Calculated properties

Task: estimate the DFT (LDA) result for MoRe2Ti (space group Fm-3m).
Answer: 1/α at 30.4 nm (TDDFT) 9.0 nm, 1/α at 58.4 nm (TDDFT) 5.7 nm, reflectivity at 30.4 nm (TDDFT) 1.75 % and reflectivity at 58.4 nm (TDDFT) 35.7 %